La₃ZnIn₂ (P4/mmm) was studied in MS-B86bl, where its mean density of states in a window of roughly ±0.2 eV centred on EF equals 0.845 states/eV per atom.
Within r2SCAN+SOC, Ti4AuIn3 (P4/mmm) is found to have a mean density of states in a window of roughly ±0.2 eV centred on EF of 0.809 states/eV per atom.
The (100) facet of Sb₄SeTe₅ (Imm2) (8.7 Å thick) was studied in DFT-r2SCAN, where its mean density of states in a window of roughly ±0.2 eV centred on EF equals 0.361 states/eV per atom.
Within DFT-PBEsol, the (001) facet of Sr₃Pt₄Ge₂ (C2/m) (8.5 Å thick) is found to have a mean density of states in a window of roughly ±0.2 eV centred on EF of 0.514 states/eV per atom.
The (100) facet of Pd₇Cu₅ (C2/m) (10.8 Å thick) was studied in DFT-PBEsol, where its mean density of states in a window of roughly ±0.2 eV centred on EF equals 1.379 states/eV per atom.
VCo₂NiSi₅ (P3m1) was studied in vdW-DF-C09, where its mean density of states in a window of roughly ±0.2 eV centred on EF equals 0.248 states/eV per atom.
Within r2SCAN+rVV10, the (11-20) surface of Ru2PtNiAl4 (R-3m) (6.3 Å film) is found to have a mean density of states in a window of roughly ±0.2 eV centred on EF of 0.518 states/eV per atom.
Within DFT-PBEsol, the (112̄0) facet of YNi₂CuGa₄ (R3̄m) (4.1 Å thick) is found to have a mean density of states in a window of roughly ±0.2 eV centred on EF of 0.646 states/eV per atom.
Within BLYP, the (112̄0) facet of BaPd₂Ge (P6₃/mmc) (6.6 Å thick) is found to have a mean density of states in a window of roughly ±0.2 eV centred on EF of 0.686 states/eV per atom.
The (010) facet of NbW₄Mo (Amm2) (9.5 Å thick) was studied in DFT-r2SCAN (remark: doubtful: the cells may differ in a second way, such as a distortion that only some of them made, so their differences needn't come from the stated change), where its mean density of states in a window of roughly ±0.2 eV centred on EF equals 0.792 states/eV per atom.
The (001) facet of LaAuZn₂ (Cmcm) (6.8 Å thick) was studied in DFT-r2SCAN, where its mean density of states in a window of roughly ±0.2 eV centred on EF equals 0.526 states/eV per atom.
The (100) facet of Ti₄NbGa₃ (I4/mcm) (10.1 Å thick) was studied in DFT-HSE06, where its mean density of states in a window of roughly ±0.2 eV centred on EF equals 0.309 states/eV per atom, its near-EF spin polarization equals 17.97 % and its largest atomic spin magnetic moment equals 1.157 μB.
Within DFT-PBEsol, the (100) surface of Ca2Pt2In (C2/c) (4.8 Å film) is found to have a mean density of states in a window of roughly ±0.2 eV centred on EF of 0.517 states/eV per atom.
The (101) surface of YSc2Ir3 (P4/mmm) (12.3 Å film) was studied in DFT-PBEsol (remark: doubtful), where its mean density of states in a window of roughly ±0.2 eV centred on EF equals 0.481 states/eV per atom.
The (001) facet of HfTaAg (P4/nmm) (9.6 Å thick) was studied in DFT-PBEsol, where its mean density of states in a window of roughly ±0.2 eV centred on EF equals 1.246 states/eV per atom.
The (11-20) surface of SrIrZnSn (R3m) (8.8 Å film) was studied in DFT-r2SCAN, where its mean density of states in a window of roughly ±0.2 eV centred on EF equals 0.355 states/eV per atom.
ZrNbAlC (P6̄m2) was studied in DFT-PBEsol, where its mean density of states in a window of roughly ±0.2 eV centred on EF equals 0.382 states/eV per atom, its Voigt–Reuss–Hill shear modulus equals 104.0 GPa, its Young's modulus E in the Hill approximation equals 256.4 GPa, its elastic stiffness c11 equals 296.5 GPa, its elastic stiffness c12 equals 93.89 GPa and its elastic stiffness c13 equals 99.05 GPa.
Within HSE12s, the (100) facet of BaCaSb (P4/nmm) (12.3 Å thick) is found to have a mean density of states in a window of roughly ±0.2 eV centred on EF of 0.881 states/eV per atom.
The (001) facet of TiMoSi₄ (C2/m) (7.1 Å thick) was studied in DFT-PBEsol, where its mean density of states in a window of roughly ±0.2 eV centred on EF equals 0.548 states/eV per atom.
Within DFT (LDA), Cr₂GaC (R3̄m) is found to have a mean density of states in a window of roughly ±0.2 eV centred on EF of 1.115 states/eV per atom, a mean Fermi speed of 2.228 10⁵ m/s, a near-EF spin polarization of -3.25 % and a largest atomic spin magnetic moment of 0.502 μB.
Within TM, the (0001) facet of NiSn₃ (P6₃/m) (7.9 Å thick) (remark: doubtful) is found to have a mean density of states in a window of roughly ±0.2 eV centred on EF of 0.564 states/eV per atom.
The (11-20) surface of Nb4B2SnS (P-6m2) (6.6 Å film) was studied in DFT (LDA), where its mean density of states in a window of roughly ±0.2 eV centred on EF equals 0.692 states/eV per atom.
The (010) facet of HfZr₃Nb (P1̄) (14.0 Å thick) was studied in DFT-PBEsol, where its mean density of states in a window of roughly ±0.2 eV centred on EF equals 1.354 states/eV per atom.
Within DFT-HSE06, ScHf₂Si₂ (P4/mbm) is found to have a mean density of states in a window of roughly ±0.2 eV centred on EF of 0.662 states/eV per atom.
Within DFT-r2SCAN, the (001) facet of ScTiSi (P4/nmm) (7.2 Å thick) is found to have a mean density of states in a window of roughly ±0.2 eV centred on EF of 0.708 states/eV per atom.
The (112̄0) facet of Ir₂Rh₇ (P3̄1m) (7.0 Å thick) was studied in DFT-HSE06 (remark: doubtful), where its mean density of states in a window of roughly ±0.2 eV centred on EF equals 0.900 states/eV per atom.
The (010) facet of MnVSb₂O₈ (Cmmm) (9.8 Å thick) was studied in r2SCAN+rVV10, where its mean density of states in a window of roughly ±0.2 eV centred on EF equals 0.184 states/eV per atom, its near-EF spin polarization equals 99.83 % and its largest atomic spin magnetic moment equals 3.692 μB.
The (11-20) surface of Hf2ZnN (R-3m) (4.8 Å film) was studied in DFT-r2SCAN, where its mean density of states in a window of roughly ±0.2 eV centred on EF equals 0.463 states/eV per atom.
Rb2VCl4Br2 (I4/mmm) was studied in DFT-r2SCAN, where its mean density of states in a window of roughly ±0.2 eV centred on EF equals 0.523 states/eV per atom, its near-EF spin polarization equals 100 % and its largest atomic spin magnetic moment equals 1.077 μB.
Within HSEsol, the (110) surface of Ni5CuAl4 (P4/mmm) (8.1 Å film) (remark: doubtful) is found to have a mean density of states in a window of roughly ±0.2 eV centred on EF of 0.344 states/eV per atom.
The (100) surface of TiCoAl (Cmcm) (7.7 Å film) was studied in DFT-PBEsol, where its mean density of states in a window of roughly ±0.2 eV centred on EF equals 0.619 states/eV per atom.
Within DFT-r2SCAN, a (100) film of Mg2Zn2Al (about 13 Å thick (on the ordered crystal's own axes), with Pb for the outermost Mg) (remark: doubtful) is found to have a mean density of states in a window of roughly ±0.2 eV centred on EF of 0.375 states/eV per atom.